First-principles data

At the SCAN level, KTlBr2 (space group P4/mmm, tetragonal) (remark: doubtful: it includes the strain energy of another functional's geometry) shows an enthalpy of mixing ΔH_mix from the Fm-3m end members KBr and TlBr of -3.540 meV per atom.